Computed values

At the PET-OMat-S (machine-learned potential) level, the (11-20) surface of In3Al2N2P3 (space group R3m) (5.7 Å film) shows a surface energy σ of 0.80 J/m².
At the DFT (PBEsol) level, the neutral Va_Pd defect (12-fold site) in orthorhombic Pd4Sn (space group Fdd2, no. 43) (supercell size: 30 atoms) shows a DOS within ~0.4 eV of E_F of 0.615 states/eV per atom.